MgGe2O3 (space group C2/m)
functional: DFT-LDA
electron effective mass: 0.77 m_e

Li2TeCl6 (space group P-31m), 2D slab, 1 ML
functional: r²SCAN+D3(BJ)
electron effective mass: 1.13 m_e

In2NaI3 (space group Immm)
functional: r²SCAN
electron effective mass: 0.40 m_e

Sn3ZrS8 (space group P2/m)
functional: rev-vdW-DF2
electron effective mass: 0.56 m_e

MgCs2I4 (space group I4/mmm)
functional: MS2
electron effective mass: 0.50 m_e

InSe, 2D slab
functional: GGA-PBEsol
electron effective mass: 0.17 m_e

Ca2ZnNSb (space group P21/m)
functional: r²SCAN
electron effective mass: 0.66 m_e

HBiSe2O6 (space group Cc), 2D slab, 1 ML
functional: DFT-LDA
electron effective mass: 1.65 m_e

Zn4CdSeTe4 (space group R3m)
functional: TM
electron effective mass: 0.11 m_e

SnGe2SiS8 (space group P2)
functional: LAK
electron effective mass: 1.08 m_e

KNaGe2As2 (space group P3m1)
functional: GGA-PBEsol
electron effective mass: 0.25 m_e

2H-SnS2 (space group P-3m1)
functional: PBEsol+D3(BJ)
electron effective mass: 0.41 m_e

Cd8TeSe4S3 (space group P3m1)
functional: GGA-PBEsol
electron effective mass: 0.07 m_e

RhAsP (space group P21/c)
functional: r²SCAN
electron effective mass: 1.87 m_e

SbTeBr (space group P3m1), 2D slab, thickness of 2 layers
functional: HSE12
electron effective mass: 0.19 m_e

CsTaSBr4 (space group C2)
functional: SCAN+rVV10
electron effective mass: 1.38 m_e

K2PtSe2 (space group C2/m)
functional: r²SCAN
remark: doubtful
electron effective mass: 0.52 m_e

MgI2 (space group R-3m), 2D slab, 1 ML
functional: r²SCAN+D3(BJ)
electron effective mass: 0.39 m_e

AsSe2 (space group C2/m)
functional: r²SCAN+D3(BJ)
electron effective mass: 0.31 m_e

Cd2PdK2Cl8 (space group C2/m)
functional: EV93
remark: doubtful
electron effective mass: 3.72 m_e

PtSnHfSe6 (space group R3), 2D slab, 1 ML
functional: SOGGA
electron effective mass: 1.28 m_e

Ga2TeS, sheet
functional: GLLB-SC
electron effective mass: 0.24 m_e

CdCu2GeS3Se (space group Cm)
functional: GGA-PBEsol
remark: doubtful: the gap is so narrow that the bands may be inverted
electron effective mass: 0.06 m_e

ReSeTe (space group P-1), 2D slab, 1 ML
functional: rVV10
remark: doubtful
electron effective mass: 2.60 m_e